According to rev-vdW-DF2, a stack of α-In2Se3-type In2S3 (fourfold side down), α-In2Se3-type In2S3 (fourfold side up) and α-In2Se3-type In2S3 (fourfold side down) (bottom to top) in AbBcA BaCcB CaAbC stacking (registry given bottom first, anions in caps) (remark: not checked against measurements) has a valence-band maximum (VBM) vs. vacuum above the slab of -7.066 eV and an E$_{CBM}$ − E$_{vac}$ (top side) of -6.310 eV. At the rev-vdW-DF2 with spin-orbit coupling level, a bilayer of H-MoSTe (Te-Mo-S from the bottom) on WSe2 in AbA BcB stacking (registry given bottom first, anions in caps, strained to a shared lattice constant a) (remark: not checked against measurements) shows a vacuum-aligned VBM (upper-side vacuum as zero, at 0.06 of the Γ-to-K path) of -6.152 eV, a fraction of the VBM probability density in layer 1 from the bottom of 2 %, a fraction of the VBM probability density in layer 2 from the bottom of 98 %, a CBM at 0.56 of Γ→K vs. vacuum (top surface) of -5.327 eV, a proportion of the conduction-band-edge state localised in layer 1 from the bottom of 71 % and a proportion of the conduction-band-edge state localised in layer 2 from the bottom of 29 %. At the LDA level, bilayer α-In$_{2}$Se$_{3}$ with oppositely polarized layers (tetrahedral sides outward) in AbBcA BaCcB registry (anion sites in capitals, lowest plane first, at a biaxial strain of +1%) (remark: not checked against measurements) shows a valence-band maximum (VBM) vs. vacuum above the slab of -5.099 eV and an E$_{CBM}$ − E$_{vac}$ (top side) of -4.730 eV. At the optB86b-vdW level, monolayer HfSe$_{2}$ on monolayer ZrSe$_{2}$ (parallel, AbC AbC stacking) (registry given bottom first, anions in caps, strained to a shared lattice constant a) (remark: not checked against measurements) shows a valence-band maximum (VBM) vs. vacuum above the slab of -5.600 eV and an E$_{CBM}$ − E$_{vac}$ (top side) of -5.285 eV. At the rev-vdW-DF2 level, a 5-layer stack of WSe2 in AbA BcB CaC AbA BaB stacking (registry given bottom first, anions in caps) (remark: not checked against measurements) shows a valence-band maximum (VBM) vs. vacuum above the slab of -5.126 eV and an E$_{CBM}$ − E$_{vac}$ (top side) of -4.097 eV. According to rev-vdW-DF2, a bilayer of WSSe (S-W-Se from the bottom) on MoSe2 in AbA BcB stacking (sites lettered from the bottom, anions in capitals, strained to a common lattice) (remark: not checked against measurements) has a valence-band maximum (VBM) vs. vacuum above the slab of -4.748 eV and an E$_{CBM}$ − E$_{vac}$ (top side) of -3.673 eV. At the LDA level, two-layer SnS$_{2}$ with antiparallel alignment and atomic planes ordered AbC AcB from bottom to top (out-of-plane pressure of 4 GPa, stacking labeled bottom to top, anions in uppercase) (remark: not checked against measurements) shows a valence-band maximum (VBM) vs. vacuum above the slab of -6.553 eV and an E$_{CBM}$ − E$_{vac}$ (top side) of -5.456 eV. According to LDA, a bilayer of α-In2Se3-type Ga2Se3 (fourfold side up) on α-In2Se3-type Ga2Se3 (fourfold side down) in AbBcA BaCcB stacking (sites lettered from the bottom, anions in capitals) (remark: not checked against measurements) has a valence-band maximum (VBM) vs. vacuum above the slab of -4.877 eV and an E$_{CBM}$ − E$_{vac}$ (top side) of -4.084 eV. At the optB86b-vdW level, monolayer H-MoTe2 on a polar monolayer of α-In2Se3 (2×2 on √3×√3 cells, rotated by 30°, the polar layer strained to fit, the polar layer's dipole towards H-MoTe2, which lies on its fourfold side) (remark: not checked against measurements) shows a valence-band maximum (VBM) vs. vacuum above the slab of -5.042 eV and an E$_{CBM}$ − E$_{vac}$ (top side) of -4.282 eV. According to HSE06 on r2SCAN+rVV10 geometries, a 5-layer stack of BN in Ab Bc Ab Ca Ac stacking (registry given bottom first, anions in caps) (remark: not checked against measurements) has a vacuum-aligned VBM (upper-side vacuum as zero, at 0.95 of the Γ-to-K path) of -6.626 eV, a fraction of the VBM probability density in layer 1 from the bottom of 0.00 %, a fraction of the VBM probability density in layer 2 from the bottom of 0.00 %, a fraction of the VBM probability density in layer 3 from the bottom of 1 %, a fraction of the VBM probability density in layer 4 from the bottom of 38 % and a fraction of the VBM probability density in layer 5 from the bottom of 61 %. According to HSE06 on r2SCAN+rVV10 geometries, AbA/CaC/AcA/CbC-stacked 4-layer MoSe$_{2}$ (registry given bottom first, anions in caps) (remark: not checked against measurements) has a zone-center VBM energy with the top-side vacuum level set to zero of -5.483 eV, a fraction of the VBM probability density in layer 1 from the bottom of 11 %, a fraction of the VBM probability density in layer 2 from the bottom of 39 %, a fraction of the VBM probability density in layer 3 from the bottom of 39 %, a fraction of the VBM probability density in layer 4 from the bottom of 11 % and a CBM at 0.56 of Γ→K vs. vacuum (top surface) of -3.944 eV. According to r2SCAN+rVV10, monolayer H-MoTe2 on a polar monolayer of CuInP2S6 (√3×√3 on 1×1 cells, rotated by 30°, the polar layer strained to fit, the polar layer's dipole away from H-MoTe2, which lies on its side without the Cu) (remark: not checked against measurements) has a valence band maximum relative to the vacuum above (at Γ in the supercell's folded zone) of -5.079 eV, a fraction of the VBM probability density in layer 1 from the bottom of 0.00 %, a fraction of the VBM probability density in layer 2 from the bottom of 100 %, an energy of the conduction band bottom at the supercell zone center relative to the top-side vacuum of -4.466 eV, a proportion of the conduction-band-edge state localised in layer 1 from the bottom of 94 % and a proportion of the conduction-band-edge state localised in layer 2 from the bottom of 6 %.